Q: What does r²SCAN+D3(BJ)-ATM give for rhombohedral Mo2SSe2Te (space group R3m) ((0001) plane strained biaxially by -1.2%)?
A: The atomic volume is 20.7 Å3/atom.

Q: What does DFT (r2SCAN) give for trigonal V3WGa2C2 (space group P3m1)?
A: The density of states N(E) averaged over approximately E_F ± 0.2 eV is 0.540 states/eV per atom.

Q: What does DFT (r2SCAN) give for monoclinic Sc6N3SO2 (space group C2/m)?
A: The atomic volume is 12.3 Å3/atom.

Task: estimate the DFT-PBEsol result for orthorhombic Al2S3 (space group Imm2).
Answer: atomic volume 21.3 Å3/atom

Task: estimate the hybrid DFT (HSE06) result for rhombohedral AuNiTe2 (space group R-3m).
Answer: density of states N(E) averaged over approximately E_F ± 0.2 eV 0.487 states/eV per atom and average Fermi velocity 7.252 10⁵ m/s

Task: estimate the hybrid DFT (HSE06) result for BaAu2GaGe (space group F222).
Answer: density of states N(E) averaged over approximately E_F ± 0.4 eV 0.395 states/eV per atom

Task: estimate the DFT-PBEsol result for Ba2MgInZn2Ga4 (space group C222) (-1.5% biaxial strain in the (001) plane, other dimensions held) (remark: doubtful).
Answer: density of states N(E) averaged over approximately E_F ± 0.2 eV 0.418 states/eV per atom

Task: estimate the hybrid DFT (HSE06) result for Ti2MoRu (space group P4/mmm) (remark: without LO-TO splitting).
Answer: ω_max(Γ) 342 cm^-1

Q: What does r²SCAN+D3(BJ) give for TaSe2 (space group R-3m) (+3.38% shear strain between [1-100] and [11-20])?
A: The mean NN distance is 2.582 Å, the shortest Ta–neighbor distance in the first coordination shell is 2.582 Å and the longest Ta–X distance (X = first-shell neighbor) is 2.598 Å.

Q: What does DFT-PBEsol give for stannite-type Cu2CdGeTe4 (at 1.5 gigapascals)?
A: The atomic volume is 27.2 Å3/atom.

Q: What does MACE-MPA-0 (machine-learned potential) give for tetragonal PtCu3Al4 (space group P4/mmm) (remark: without LO-TO splitting)?
A: The ω_max(Γ) is 355 cm^-1.

Task: estimate the HISS+SOC result for tetragonal TiAu4 (space group I4/m).
Answer: density of states N(E) averaged over approximately E_F ± 0.4 eV 0.351 states/eV per atom

Task: estimate the DFT-PBEsol result for trigonal Mg4Zn4S7Se (space group P3m1).
Answer: elastic Debye temperature θ_D 317.7 K

Q: What does PET-OMAD-S (machine-learned potential) give for tetragonal Au3Zn (space group P4/mmm)?
A: The G_VRH is 19.88 GPa, the Young's modulus (Voigt–Reuss–Hill average) is 57.13 GPa, the second-order elastic constant C11 is 164.7 GPa, the second-order elastic constant C12 is 142.4 GPa, the second-order elastic constant C13 is 145.7 GPa and the second-order elastic constant C33 is 155.8 GPa.

Q: What does DFT (r2SCAN) give for monoclinic AlNbO4 (space group C2/m) (uniaxially strained by +1.5% along [010])?
A: The computed direct band gap is 4.217 eV.

Task: estimate the DFT-PBEsol result for CsRbLiBi (space group P21/m).
Answer: formation enthalpy -0.43 eV/atom

Q: What does DFT-PBEsol give for TaRu2Si (space group P4/mmm)?
A: The elastic Debye temperature θ_D is 419.4 K.

Task: estimate the DD-RSH-CAM result for orthorhombic Fr2K6Te3Se (space group Fmm2).
Answer: computed direct band gap 3.642 eV

Task: estimate the DFT-PBEsol result for LuAg2GaS4 (space group I-4).
Answer: formation enthalpy -0.83 eV/atom

Q: What does PET-OMAD-S (machine-learned potential) give for hexagonal HfNiP (space group P-6m2) ((0001) plane strained biaxially by -1.2%)?
A: The atomic volume is 14.0 Å3/atom.

Q: What does PET-OMat-S (machine-learned potential) give for trigonal AuPbBi (space group P3m1)?
A: The lowest zone-center optical phonon frequency (negative if imaginary) is 65.20 cm^-1.

Task: estimate the DFT (r2SCAN) result for tetragonal RbMgH2Cl (space group P4/mmm).
Answer: atomic volume 18.7 Å3/atom

Task: estimate the MS-PBEl result for tetragonal CaCo2Si2N (space group I4/mmm).
Answer: density of states N(E) averaged over approximately E_F ± 0.2 eV 0.581 states/eV per atom

Q: What does DFT (LDA) give for orthorhombic MgZn3F8 (space group Immm)?
A: The formation enthalpy is -2.76 eV/atom.

Q: What does PET-MAD-S 1.6 (machine-learned potential) give for orthorhombic IrAl7 (space group Cmmm)?
A: The G_VRH is 52.45 GPa, the Young's modulus (Voigt–Reuss–Hill average) is 136.8 GPa, the VRH Poisson's ratio is 0.304, the longitudinal sound velocity v_l (polycrystalline) is 5.915 km/s, the aggregate shear-wave velocity V_S is 3.139 km/s and the elastic Debye temperature θ_D is 424.8 K.

Task: estimate the M06 result for Li3PSe4 (space group Pmn21) (at 6 GPa).
Answer: computed direct band gap 3.876 eV

Q: What does r²SCAN+D3(BJ) give for 1T-TaS2 (+3.6% [11-20] uniaxial strain, lateral dimensions fixed)?
A: The density of states N(E) averaged over approximately E_F ± 0.2 eV is 0.550 states/eV per atom, the average Fermi velocity is 5.055 10⁵ m/s, the strain energy E_s is 12.69 meV atom⁻¹ and the σ_uniaxial (tensile > 0) is 5.587 GPa.

Q: What does DFT (r2SCAN) give for CsH2P (space group Cm)?
A: The directional harmonic mean hole mass ⟨1/m_h*⟩⁻¹ is 0.704 m_e.

Q: What does DFT (r2SCAN) give for monoclinic CaCdZnTe2Se (space group C2)?
A: The computed direct band gap is 1.631 eV.

Q: What does DD-RSH-CAM give for monoclinic Ba2Y2Ag2SeS5 (space group Cm)?
A: The computed energy gap is 2.42 eV.

Q: What does PBEsol+SOC give for tetragonal Mg2Sc3Ag (space group P4/mmm)?
A: The density of states N(E) averaged over approximately E_F ± 0.2 eV is 1.083 states/eV per atom.

Q: What does hybrid DFT (HSE06) give for monoclinic CdZn3Se2Te2 (space group Pm) ((010) plane strained biaxially by -2.4%)?
A: The computed energy gap is 1.52 eV.